- Th2Sr2GeSe3 (I4/mmm, tetragonal): r²SCAN calculated band-gap energy 0.0 eV
- Sr7Si21N32 (Pm, monoclinic): HSE calculated band-gap energy 3.2 eV